Simulation summary

Within GW (G0W0@r2SCAN), ordered Mg₀.₅Cd₀.₅Te [No. 160] is found to have a calculated band gap of 2.67 eV.

NaCu₂F₆ [No. 12] was studied in r²SCAN, where its electron mass (along b) equals 7.0 m_e, its electron mass (at 10° from [10−1]) equals 11 m_e and its electron mass (at 13° from [101]) equals 15 m_e.